- isolated Ni adatom at a close-packed step edge of Ir(100): r2SCAN+rVV10 (remark: functionals disagree on its spin) distance to the nearest Ir atom (at the step's foot) 2.46 Å, Bader charge (at the step's foot) 0.36 e, magnitude of its Hirshfeld spin moment (at the step's foot) 1.02 μB